With r2SCAN+rVV10 with HSE06 band edges, we obtain for a platinum vacancy defect in PtN2S2 in C2/m, monoclinic (in equilibrium with the phases into which the crystal would decompose) (remark: further charges may be stable) a formation energy with Fermi level at valence band top (charge +2) of 2.94 eV, a formation energy with Fermi level at valence band top (charge +1) of 2.02 eV, a formation energy with Fermi level at valence band top (charge 0) of 2.88 eV, a formation energy with Fermi level at valence band top (charge -1) of 4.86 eV, a formation energy with Fermi level at valence band top (charge -2) of 7.26 eV and a formation energy with Fermi level at valence band top (charge -3) of 10.34 eV.